Calculated properties

At the r²SCAN+D3(BJ)+SOC level, the (11-20) surface of LiLuSTe (P3m1) (10.2 Å film) shows a surface energy of 0.76 J/m².

At the DFT-PBEsol level, the (11-20) SrMgZn2Ge2 surface (#164) (10.7 Å thick layer) shows a surface energy of 0.76 J/m².

At the PET-OMat-S (machine-learned potential) level, the (110) surface of Sc3Zn2In (P4/mmm) (11.7 Å film) shows a surface energy of 1.12 J/m².

At the DFT-HSE06 level, the (100) CrPd2Au6 surface (#12) (11.5 Å thick layer) (remark: not the ground state; doubtful: it includes the strain energy of another functional's geometry) shows a surface energy of 1.02 J/m².

At the MACE-MPA-0 (machine-learned potential) level, the (101) RhNi2Zn3 surface (#123) (5.5 Å thick layer) shows a surface energy of 1.75 J/m².

According to PET-OMat-S (machine-learned potential), the (110) Ta4NbW surface (#123) (9.2 Å thick layer) has a surface energy of 2.31 J/m².

According to WC, the (11-20) surface of Ca2AuO2Br (R-3m) (7.5 Å film) (remark: doubtful: it includes the strain energy of another functional's geometry) has a surface energy of 0.81 J/m².

According to DFT-PBEsol, the (100) MgPtPd4 surface (#65) (7.8 Å thick layer) has a surface energy of 1.86 J/m².

According to PET-OMAD-S (machine-learned potential), the (110) LaCN2F surface (#11) (9.4 Å thick layer) has a surface energy of 0.26 J/m².

According to PET-OMat-S (machine-learned potential), the (11-20) Al2BPAs2 surface (#156) (7.5 Å thick layer) has a surface energy of 0.36 J/m².

According to DFT-r2SCAN, the (100) surface of Zr6C2N (P42/mnm) (10.8 Å film) has a surface energy of 2.42 J/m².

At the DFT-HSE06 level, the (100) NbCu2 surface (#139) (8.1 Å thick layer) (remark: doubtful: it includes the strain energy of another functional's geometry) shows a surface energy of 2.06 J/m².

At the PET-MAD-S 1.6 (machine-learned potential) level, the (110) NbW2Mo4 surface (#69) (5.1 Å thick layer) shows a surface energy of 3.19 J/m².

According to BLYP, the (100) La2NBi surface (#129) (4.8 Å thick layer) (remark: doubtful: it includes the strain energy of another functional's geometry) has a surface energy of 0.53 J/m².

According to MS-PBEl, the (100) ThOsSi3 surface (#107) (6.3 Å thick layer) (remark: doubtful: it includes the strain energy of another functional's geometry) has a surface energy of 1.60 J/m².

According to r²SCAN+D3(BJ), the (010) surface of Sc6Se5S (C2/m) (17.1 Å film) has a surface energy of 1.08 J/m².